First-principles data

Calculations on monoclinic U4Ni11Ga20 (C2/m) with r2SCAN yield a formation enthalpy of -0.43 eV atom⁻¹.

With r2SCAN+rVV10, we obtain for tetragonal CsPu2Cl8 (P4/mmm) a formation enthalpy of -2.28 eV atom⁻¹.

Calculations on orthorhombic VCoNiPt (Pmmm) with r2SCAN yield a net spin moment of 0.02 μB/atom.

Calculations on La6PdCu (I4/mmm) with r2SCAN yield a free-carrier plasma frequency of 2.81 eV, a Fermi-surface rms average of vF of 2.94 ×10⁵ m/s, a ρλ of 20.4 ×10⁻¹⁶ Ω m², a minimum plasma frequency of 1.42 eV, an ωp,max of 3.29 eV and a figure of merit ρλ along the optimal transport axis of 15.3 ×10⁻¹⁶ Ω m².

Calculations on tetragonal MnCu12Ga3 (P4/mmm) with r2SCAN yield a density of states at the Fermi energy of 0.29 per eV per atom.

With r2SCAN, we obtain for Sr2RhRuO6 (R-3) a conduction-band effective mass of 0.39 mₑ.

Calculations on monoclinic CoFeBrCl4 (C2/m) with r2SCAN+U+rVV10 shifted to the HSE06 gap yield a calculated absorption onset energy minus bandgap of 0.09 eV, an absorption threshold for vertical transitions at α = 10 μm⁻¹ of 2.82 eV, a direct absorption coefficient at 589 nm of 0.00 per μm and an ideal solar cell efficiency η (thickness L = 0.5 μm, direct absorption) of 13.9 %.

Calculations on orthorhombic Y5Sn2Bi2 (Cmce) with r2SCAN+rVV10 yield a cell volume per atom of 28.9 A^3/atom.